DFT results

transition-state theory on optB88-vdW//r2SCAN+rVV10 predicts that the reaction HfCp(NMe2)3 → C11H22HfN3* + H* (by C-H scission; HfCp(NMe2)3 = (cyclopentadienyl)tris(dimethylamido)hafnium) on bare Ru(0001) (1.01 nm² cell, gas at 10 Pa) (remark: r2SCAN+rVV10 missed its lab check on sticking probabilities; crowded by its periodic images) has a Arrhenius activation energy of the reaction from the adsorbed state (250 °C) of 0.36 eV, a log10 of the rate constant of the reaction from the adsorbed state in s⁻¹ (250 °C) of 9.6, a log10 of the reverse rate constant in s⁻¹ (250 °C) of 4.5 and a log10 of the reaction probability per collision (250 °C) of 0.0.

transition-state theory on HSE06-D3(BJ)//r2SCAN+rVV10 predicts that the reaction O-H* + HfCl4 → O-HfCl3* + HCl at a full inhibitor layer of butyl(dimethylamino)dimethylsilane (bound by SiMe2(nBu)(NMe2) + H* → SiC6H15* + C2H7N; 2.1 per nm²), less one molecule per cell, on amorphous SiO2 with 4.1 OH per nm² (1.45 nm² cell, gas at 10 Pa) (remark: not checked against measurements; one patch of a glass that a learned potential made; the slab has a lower form; with estimated vibrations) has a Arrhenius activation energy of the reaction from the adsorbed state (250 °C) of 0.60 eV, a log10 of the rate constant of the reaction from the adsorbed state in s⁻¹ (250 °C) of 7.3, a log10 of the reverse rate constant in s⁻¹ (250 °C) of 9.8 and a log10 of the reaction probability per collision (250 °C) of -0.4.

transition-state theory on optB88-vdW//r2SCAN+rVV10 predicts that the reaction Ru(tmm)(CO)3 → Ru(tmm)(CO)2* + CO (Ru(tmm)(CO)3 = tricarbonyl(trimethylenemethane)ruthenium) at a full inhibitor layer of benzotriazole (bound by benzotriazole + NH2* → C6H4N3* + NH3; 3.4 per nm²), less one molecule per cell, on amorphous Si$_3$N$_4$ with surface densities of 4.3 NH$_2$ and 4.3 NH per nm² (10 Pa gas pressure, 1.16 nm² cell) (remark: not checked against measurements; an unconfirmed saddle; its edge-sharing tetrahedra may be unusually reactive; one patch of a glass that a learned potential made; the slab has a lower form; with estimated vibrations) has a Arrhenius activation energy of the reaction from the adsorbed state (250 °C) of 1.72 eV, a log10 of the rate constant of the reaction from the adsorbed state in s⁻¹ (250 °C) of -3.1, a log10 of the reverse rate constant in s⁻¹ (250 °C) of 6.9 and a log10 of the reaction probability per collision (250 °C) of -12.7.

transition-state theory on optB88-vdW//r2SCAN+rVV10 predicts that the reaction AlMe3 → C3H8Al* + H* (by C-H scission; AlMe3 = trimethylaluminium) at a full inhibitor layer of (dimethylamino)trimethylsilane (bound by SiMe3(NMe2) → SiC5H14N* + ½ H2; 2.0 per nm²) on W(110) (clean surface) (10 Pa gas pressure, 1.48 nm² cell) (remark: not checked against measurements; from a constrained structure, not a true saddle; other bonds change too; the top may be a constrained point on the way into the layer; with estimated vibrations) has a Arrhenius activation energy of the reaction from the adsorbed state (250 °C) of 0.27 eV, a log10 of the rate constant of the reaction from the adsorbed state in s⁻¹ (250 °C) of 9.5, a log10 of the reverse rate constant in s⁻¹ (250 °C) of -2.2 and a log10 of the reaction probability per collision (250 °C) of -2.1.

transition-state theory on r2SCAN+rVV10 predicts that the reaction O-H* + Hf(NO3)4 → O-Hf(NO3)3* + HNO3 on amorphous Al$_2$O$_3$ with 7.2×10¹⁴ OH/cm² (10 Pa gas pressure, 1.11 nm² cell) (remark: this method missed its lab check on sticking probabilities; includes a surface proton's move; one patch of a glass that a learned potential made; other bonds change too; the slab has a lower form) has a Arrhenius activation energy of the reaction from the adsorbed state (250 °C) of 1.08 eV, a log10 of the prefactor of the reaction from the adsorbed state in s⁻¹ (250 °C) of 13.0 and a log10 of the rate constant of the reaction from the adsorbed state in s⁻¹ (250 °C) of 2.6.

transition-state theory on rev-vdW-DF2//r2SCAN+rVV10 gives the reaction MoF6 → MoF6* (between the inhibitors) at a full inhibitor layer of ethanol (bound by EtOH → C2H5O* + ½ H2; 6.7 per nm²) on clean TiN (100) facet (10 Pa gas pressure, 1.78 nm² cell) (remark: not checked against measurements; each molecule is taken to wait as the bound ion; from a constrained structure, not a true saddle; its electronic state is in doubt; the adsorbed precursor is ionized, so this holds only at about one per cell; the top may be a constrained point on the way into the layer; with estimated vibrations) a Arrhenius activation energy of the reaction from the adsorbed state (400 °C) of 1.30 eV, a log10 of the rate constant of the reaction from the adsorbed state in s⁻¹ (400 °C) of 2.4 and a log10 of the forward rate per site in s⁻¹, ignoring the reverse reaction (400 °C) of -0.4.

transition-state theory on optB88-vdW//r2SCAN+rVV10 predicts that the reaction OH* + FC6H4NH2 → C6H5FN* + H2O on amorphous HfO$_2$ with 6.7×10¹⁴ OH/cm² (10 Pa gas pressure, 1.19 nm² cell) (remark: r2SCAN+rVV10 missed its lab check on sticking probabilities; a lower path may exist; one patch of a glass that a learned potential made) has a Arrhenius activation energy of the reaction from the adsorbed state (250 °C) of 0.93 eV, a log10 of the rate constant of the reaction from the adsorbed state in s⁻¹ (250 °C) of 4.2 and a log10 of the reaction probability per collision (250 °C) of -6.0.